1. Ti6Ga2C in P-62m, #189: r2SCAN meta-GGA N(E_F) 0.54 per eV per atom
2. Dy2Mo3Si4 in P21/c, #14: r2SCAN meta-GGA N(E_F) 0.33 per eV per atom